| crystal | symmetry | functional | result |
|---|---|---|---|
| ScTiSb | P4/nmm, #129 | r2SCAN | elastic modulus c$_{11}$ 130 GPa; elastic modulus c$_{12}$ 83.5 GPa; elastic modulus c$_{13}$ 62.3 GPa; elastic modulus c$_{33}$ 180 GPa; elastic modulus c$_{44}$ 47.6 GPa; elastic modulus c$_{66}$ 90.1 GPa |
| Cr$_{3}$NiB$_{3}$ | Cmcm, #63 | r2SCAN | net magnetic moment μ 0.00 μ_B/atom |
| SrCu$_{2}$(BO$_{3}$)$_{2}$ | I-42m, #121 | r2SCAN | CBM effective mass 2.40 m_e |
| LaPdIn | Pnma, #62 | r2SCAN | avg. Bader vol. (La) 23.2 Å3; avg. Bader vol. (Pd) 25.3 Å3; avg. Bader vol. (In) 23.9 Å3 |
| Ba$_{2}$(O$_{2}$)F$_{2}$ | C2/m, #12 | r2SCAN | rigidity modulus 30.0 GPa; elastic modulus (E) 78.4 GPa; Poisson's ratio 0.31; volumetric mass density 5.29 g/cm3; modulus of hydrostatic compression 67.3 GPa; elastic anisotropy index Aᵁ 0.12 |
| Y4GaAsS2 | P2/m, monoclinic | r2SCAN | d$_{NN}$(Y–S) 2.83 angstrom; d$_{NN}$(Y–Ga) 2.84 angstrom; d$_{NN}$(Y–As) 2.85 angstrom |
| SrPdZrTe3 | P21/m | r2SCAN+rVV10 | volume 27.7 Å^3/atom |
| Hf$_{2}$RuPdBi$_{2}$ | I-42d, #122 | r2SCAN | calculated smallest valence-to-conduction band separation at the same k-point 0.34 eV; calculated band gap in the presence of spin-orbit coupling 0.37 eV |